First-principles data

formula  space group  theory  result
Ba3Al2Ge3  Fdd2  r²SCAN  density 4.41 g/cc; E_hull (compound itself excluded from the hull) 61 meV/atom; E_coh 3.66 eV/atom; density of states at the Fermi level 0.13 per eV per atom
orthorhombic LaNi2In  Pmma, No. 51  r²SCAN  density 7.97 g/cc; E_coh 4.33 eV/atom; density of states at the Fermi level 0.52 per eV per atom
PdAl2S4  P42/mnm  r2SCAN+rVV10  density 3.19 g/cc; E_coh 4.44 eV/atom
hexagonal MnFeP  P63mc, No. 186  r²SCAN  density 6.54 g/cc; E_hull (compound itself excluded from the hull) 223 meV/atom; E_coh 4.07 eV/atom; density of states at the Fermi level 0.50 per eV per atom
tetragonal Mn4PdCu  P4/mmm, No. 123  r²SCAN  density 7.66 g/cc; E_coh 3.71 eV/atom; density of states at the Fermi level 0.58 per eV per atom
orthorhombic Ce3Al2Si4  Amm2, No. 38  GGA-PBE  density 5.17 g/cc; E_hull (compound itself excluded from the hull) 0 meV/atom; E_coh 4.85 eV/atom; density of states at the Fermi level 1.76 per eV per atom
orthorhombic CuNiBr4  Pmn21, No. 31  r2SCAN+U+rVV10  density 5.11 g/cc
IrZn6  Cmmm  r²SCAN  density 9.34 g/cc; E_hull (compound itself excluded from the hull) 23 meV/atom; E_coh 2.47 eV/atom; density of states at the Fermi level 0.29 per eV per atom